RPBE predicts that monoclinic ordered AlAs$_{0.25}$Sb$_{0.75}$ [Cm] (+1.5% biaxial strain in the (010) plane) has a harmonic mean of the directional hole effective masses of 0.184 m_0.